When a defect pair of a substitutional B impurity at the Ga site and a Ga interstitial in wurtzite GaN (space group P6₃mc) (charge state 0, Cs symmetry) is calculated with HSE06 at r2SCAN's lattice, the boron–nitrogen bond distance in the defect center is 1.314 angstrom. We ran PBEsol on layered hexagonal (held flat) GaN with Sr on 12.5% of the cation sites and Hf on 12.5% of the cation sites (stress-free, one quasi-random Ga36Sr6Hf6N48 cell) (remark: not checked against measurements) and found that its cell length a is 3.481 angstrom and its lattice constant c is 4.758 angstrom. We ran r2SCAN+rVV10 on GaMe3 adsorbed on bare Si(111), with adatoms and rest atoms (2×2) (molecular adsorption, coverage 0.65 nm⁻²) (remark: at best metastable, as a reacted form is lower in r2SCAN+rVV10) and found that its Bader charge on the adsorbate (net, positive for electron loss) is -0.21 e and its vacuum level shift upon adsorption is 0.29 eV. We ran optB88-vdW on rev-vdW-DF2 geometries on an ordered monolayer of the carboxylic acid C12H24O3 (R-COOH → RCOO* + ½ H2, R = 11-hydroxyundecyl) on Ir(111) (clean surface) (remark: this kind of calculation missed its lab check) and found that its most stable coverage by energy per molecule (among 3.93, 4.49 and 5.24) is 4.49 molecules/nm². We ran r2SCAN with a full core hole on an O atom (neighbours Zn at 1.92 Å (which has 4 O), Zn at 1.95 Å (4 O), Zn at 1.96 Å (4 O), In at 2.13 Å (5 O)) in In-Ga-Zn oxide (amorphous, 2:1:2 metal atomic ratio) (quenched sample no. 5, free of defects, convolved with a 1 eV broadening function, energies calibrated on the observed peak of ZnO) (remark: such values missed their lab check; a learned potential made the glass) and found that its E_onset (O K-edge, σ = 0.25 Mb) is 532.27 eV, its O K-edge XAS intensity-weighted average energy (IWAE, 528–548 eV) is 539.01 eV, its 1st peak energy in O K-XANES (of 4 peaks) is 534.1 eV, its energy position of oxygen K-edge XANES peak 2 of 4 is 537.1 eV, its energy position of peak 3 of 4 in the O K-edge absorption spectrum is 539.2 eV and its position of the 4th of 4 absorption peaks at the O K edge is 544.1 eV. When Ruddlesden-Popper Ba4Hf3O10 ((001) film at +2% biaxial strain, space group I4/mmm, the ideal Ruddlesden-Popper cell's axes a ≤ b, single domain at 0 K and fixed strain) is calculated with r2SCAN+rVV10 with PBEsol's Born charges and ε∞ (remark: not checked against measurements; functionals give different space groups), the secant permittivity along the film normal between ±1 MV/cm is 20.8, the P(1 MV/cm) − P(0) along the film normal is 1.75 μC cm⁻² and the dielectric energy storage density under a field of 1 MV/cm perpendicular to the film is 0.88 J/cm³. When subsurface O_i beneath Si/Ti-terminated Ti₅Si₃(0001) (2.1 O/nm², most stable site at depth ≤ 2.15 Å) is calculated with rev-vdW-DF2, the perpendicular height of oxygen measured from the outermost atoms of the clean surface is -1.36 angstrom, the closest oxygen–titanium contact distance is 2.10 angstrom and the Bader effective charge of O is -1.40 e. We ran r2SCAN+rVV10 on the band of the symmetric N-H stretch of weakly hydrogen-bonded NH2 bonded to Hf (one mode per cell) at the reacting site before the step N-H* + N-Hf(NH2)3* → (N)2Hf(NH2)2* + NH3 (earlier: HfCl4 binds at N-H and loses Cl as HCl, then NH3 replaces the grafted group's Cl with NH2, releasing HCl (three times)) on saturated AlN(101̄0) with one Al–NH₂ bond per topmost Al and one N–H bond per topmost N (cell covering 0.9 square nanometres) (remark: not checked against measurements) and found that its absolute IR intensity A per cell (E-field perpendicular to the surface) is 0.3 km/mol. We ran LAK ΔSCF on r2SCAN geometries on a Ga atom (with a share of the trapped electrons; neighbours O at 1.85, 1.89 and 1.95 Å; nearest metal In at 2.53 Å; 4.82 Å from the defect) at interstitial H (charge -1; as a hydroxyl; nearest metals Ga at 2.2 Å, Ga at 2.4 Å, In at 2.7 Å, In at 3.0 Å and Ga at 3.2 Å) in amorphous In-Ga-O with In:Ga = 1:5 (remark: not checked against measurements; a learned potential made the glass; metals trap two of the electrons, and in HSE06 such forms are almost never as stable as charge +1; includes a lasting rearrangement of the glass; without the cell's charged background, about 0.2 eV higher per unit of positive charge) and found that its ΔBE(Ga 2p) relative to the Ga mean in the defect-free film is -0.39 eV. We ran rev-vdW-DF2 on adsorbed AlCp(CH₃CH(CH₂)CH₃)2 on the Al–Ru-terminated (110) surface of RuAl (remark: an adsorbate's ring lies on the surface, and has nearly left its metal) and found that its nearest-neighbor distance from adsorbate Al to surface Al is 2.63 angstrom, its shortest adsorbate-to-substrate Al–Ru bond distance is 2.66 angstrom, its shortest adsorbate-to-substrate C–Ru bond distance is 2.23 angstrom, its shortest adsorbate-to-substrate H–Ru bond distance is 1.95 angstrom, its maximum Al-C bond length within the adsorbate is 2.06 angstrom and its length of the C–H bond in the adsorbed state is 1.16 angstrom. When the band of the Si-O stretch of OH bonded to Hf and Si (one mode per cell) at the reacting site after the step O-Hf(OMe)3* → O-HfH(OMe)2* + H2C=O (earlier: Hf(OMe)4 monomer binds at O-H and loses OMe as MeOH) on alpha-cristobalite SiO₂ (101) surface carrying 4.9 × 10¹⁴ single silanols/cm² (cell covering 1.6 square nanometres) is calculated with rev-vdW-DF2 (remark: not checked against measurements; the product may have lower forms), the absolute IR intensity A per cell (E-field perpendicular to the surface) is 60 km/mol. When a defect pair of a substitutional Ge impurity at the Si site and a substitutional P impurity at the Si site in beta-Si₃N₄ (most stable geometry for each charge state) is calculated with DD-r2SCAN (remark: not checked against measurements), the algebraically smallest eigenvalue of Pij, the elastic dipole tensor, in the -1 charge state with EF at the valence-band edge (positive if the crystal expands) is 0.7 eV, the intermediate principal value of the elastic dipole tensor (positive = expansive) for charge state -1, Fermi level at the VBM is 10.1 eV and the elastic dipole tensor, max. principal value (q = -1, EF at VBM, > 0 for expansion) is 17.2 eV.